DFT results

Task: estimate the r2SCAN+rVV10 in VASP result for atomic Br adsorbed on bare TiN(100) (coverage 0.86 per nm²) (remark: this method missed its lab check).
Answer: adsorption energy (negative if bound) -3.77 eV and adsorption energy (against half a free Br2 molecule) -2.61 eV

Q: What does DFT-LDA give for In/Ta co-doped tetragonal ZrO<sub>2</sub> (P42/nmc) with 6.25% In and 6.25% Ta on the cation sites (cell and ions relaxed to zero stress, single Zr<sub>28</sub>In<sub>2</sub>Ta<sub>2</sub>O<sub>64</sub> SQS cell) (remark: the same calculation in r2SCAN+rVV10 missed its lab check)?
A: The mean static permittivity (at fixed strain) is 49.0, the lowest principal static permittivity (at fixed strain) is 19.6, the middle principal static permittivity (at fixed strain) is 62.0 and the highest principal static permittivity (at fixed strain) is 65.3.

Task: estimate the ωB97M-V//ωB97X-D3(BJ) result for the gas-phase dissociation MnMe(CO)3⁻ → MnMe(CO)2⁻ + CO (remark: not checked against measurements; the double hybrid and the other functionals disagree; spin-contaminated).
Answer: dissociation energy at 0 K 0.89 eV

Q: What does DD-PBE0 on r2SCAN+rVV10 geometries give for perovskite BaTiO3 with 2 La for Ba and 1 Ba vacancy in 8 formula units (lowest arrangement found, stress-free, space group Cm) (remark: not checked against measurements)?
A: The computed band gap is 3.56 eV.

Task: estimate the r2SCAN+rVV10 result for a single Ru adatom on one layer of pseudomorphic Au on Ru(0001) (remark: not checked against measurements; the added element's arrangement is assumed).
Answer: hopping diffusion barrier in the easiest direction 0.043 eV

Q: What does r²SCAN give for an In atom (neighbours O at 2.01, 2.14, 2.20 and 2.22 Å; H at 1.85 Å; nearest metal Ga at 2.86 Å; 1.85 Å from the defect) at an O vacancy holding one H (charge +1; as H on metal; the missing O was bonded to 3 In and 1 Ga; nearest metals In at 1.9 Å, In at 2.2 Å, In at 2.6 Å, Ga at 2.7 Å and In at 3.8 Å) in amorphous In-Ga-Zn-O (In:Ga:Zn = 3:2:1) (remark: such values missed their lab check, which had only other elements; a learned potential made the glass)?
A: The quadrupole coupling C_Q of ¹¹⁵In is 144 MHz and the field-gradient asymmetry η is 0.61.

Task: estimate the LAK on r2SCAN geometries result for an In atom (bonded to 5 O; to 6 O without the defect; 3.17 Å from the defect) at interstitial H (charge -1; as a hydroxyl; nearest metals Ga at 2.6 Å, In at 2.6 Å, Ga at 2.6 Å, In at 2.7 Å and Ga at 3.1 Å) in amorphous In-Ga-Zn-O (In:Ga:Zn = 2:2:1) (remark: such values missed their lab check, which had only other elements; a learned potential made the glass; it may ionize in a larger cell; metals trap two of the electrons, and in HSE06 such forms are almost never as stable as charge +1; the sign means little, as η is near 1).
Answer: quadrupole coupling C_Q of ¹¹⁵In -112 MHz

Q: What does HSE give for a B<sub>Si</sub> center in α-quartz silica (charge +1, spin 1, about C2 symmetry, nucleus: O with 1 B at 1.41 Å and 1 Si at 1.66 Å, 2.2 Å from the atom with the most spin, mean of 2 alike) (remark: a lower, rearranged state exists; HSE06, which gave the structure, may spread the hole too far)?
A: The net p spin on the atom (in its PAW sphere) is 0.294 electrons.

Task: estimate the LAK ΔSCF on r2SCAN geometries result for an O atom (neighbours Ga at 1.86 Å (which has 4 O), Zn at 1.95 Å (5 O), Ga at 2.03 Å (4 O), Ga at 2.09 Å (5 O); 3.92 Å from the defect) at an O vacancy holding two H (charge 0; as two H on metals; the missing O was bonded to 3 Ga; nearest metals Ga at 1.9 Å, Ga at 2.0 Å, Ga at 2.4 Å, Ga at 3.3 Å and Ga at 3.4 Å) in non-crystalline Ga-Zn oxide of metal composition Ga:Zn = 2:1 (remark: not checked against measurements; a learned potential made the glass).
Answer: core-level O 1s binding-energy shift (relative to its element's mean in the defect-free film) 0.13 eV

Task: estimate the LAK on r2SCAN geometries result for an O atom (bonded to 3 Ga; 3.98 Å from the defect) at an O vacancy holding two H (charge +2; as one H on metal and a hydroxyl; the missing O was bonded to 1 Ga and 3 Zn; nearest metals Zn at 1.8 Å, Zn at 1.9 Å, Zn at 2.1 Å, Ga at 2.4 Å and In at 3.4 Å) in amorphous In-Ga-Zn oxide (In:Ga:Zn = 1:2:1) (remark: such values missed their lab check; a learned potential made the glass).
Answer: quadrupole coupling C_Q of ¹⁷O 5.30 MHz

Task: estimate the r2SCAN-D4//ωB97X-D3(BJ) result for the gas-phase dissociation MoHF4 → MoF4 + H (remark: not checked against measurements).
Answer: bond dissociation energy at 0 K 1.93 eV

Q: What does one-shot HSE06 on r2SCAN+rVV10 orbitals and geometries give for an unsupported MgO(100) film (NaCl structure, Fm-3m, 8 cation layers) (2×2 cell, with 2 × (O replaced by 2 F) on each face per 35 Å² cell) (remark: not checked against measurements)?
A: The surface energy (mean of both faces, relative to the crystal and free HF and H2O at 0 K) is -0.62 J/m², the energy relative to the bulk rock salt (Fm-3m) phase and free HF and H2O at 0 K is -84.6 meV per cation, the energy change from the bare film (per O replaced by 2 F, taking up HF and giving off H2O, negative if favorable) is -1.749 eV and the change in ionisation energy from the bare film (from the bulk band edge, mean of both faces) is 1.04 eV.